Computed values

## Zn2Co (C2/m)
PET-OMat-S (machine-learned potential) results
mean atomic volume: 12.9 Å³ per atom

## MnFe2Pt2Ni5 (P4/mmm), under uniaxial strain of +1% in the [100] direction
r2SCAN results
average DOS within approximately ±0.2 eV of the Fermi level: 0.933 states/eV per atom
electron spin polarization in an energy window around E_F: -57.94 %
maximum local spin moment: 3.643 μ_B

## MgZr2Pt9 (P4/mmm)
r2SCAN results
average DOS within approximately ±0.4 eV of the Fermi level: 0.518 states/eV per atom

## Hg2PbBi5 (Cm)
PBEsol results
a: 9.710 Å
length of lattice vector b: 8.878 Å
unit cell dimension c: 6.906 Å
density: 11.77 g cm⁻³
mean nearest-neighbour distance: 3.117 Å
angle β between the conventional lattice vectors a and c: 128.4 °

## LiPd2 (Fd-3m)
PBEsol results
remark: without LO-TO splitting
highest Γ-point phonon frequency: 329 cm^-1

## AgNi2VS4 (P-42m), +2% biaxial strain in the (001) plane
WC results
remark: doubtful: the average over energy may be far from the value at the Fermi level itself, and can even change the other way
average DOS within approximately ±0.2 eV of the Fermi level: 0.751 states/eV per atom

## Ag2ZnSiS4 (Pc)
r²SCANh results
calculated lowest direct bandgap: 3.035 eV
expt.: band gap 3.28 eV (monoclinic, direct)

## Nb5Se4 (I4/m), on the lattice of Hf5Se4
PBEsol results
K_0: 61 GPa

## Ti4Nb5 (P-3m1)
HSE06 results
E_form: 0.11 eV/atom

## Cu3AgO4 (Cmmm)
MACE-MPA-0 (machine-learned potential) results
K_0: 120 GPa

## NiGaPb2O6 (R3)
AM05 results
remark: doubtful: it includes the strain energy of another functional's geometry
E_form: -1.01 eV/atom

## Fe3Co4Si (I4/mmm)
PBEsol results
E_form: -0.21 eV/atom

## MgCdS2 (Pmc2_1)
HSE06+BSE results
refractive index at 589 nm including excitonic effects: 2.458

## MoAu3 (R-3m)
HSE06 results
remark: doubtful
average DOS within approximately ±0.2 eV of the Fermi level: 0.559 states/eV per atom

## Mo2TaSe2Te4 (P3m1), lattice parameters set to Mo2VSe2Te4 values
SCAN+rVV10 results
average DOS within approximately ±0.2 eV of the Fermi level: 0.475 states/eV per atom

## FeWS2Se2 (C2/m)
HLE17 results
net magnetic moment μ: 0.51 μB/atom